Calculated properties

At the PBEsol level, Zr3RuZn2 in P4/mmm shows a bulk modulus of 139 GPa. According to HSE06, ScIrCoGa in F-43m, No. 216 has a bulk modulus of 187 GPa. At the PBEsol level, MgNi2Ga in P4/mmm shows a bulk modulus of 135 GPa. At the PBEsol level, RuGaGe in F-43m, No. 216 shows a bulk modulus of 141 GPa.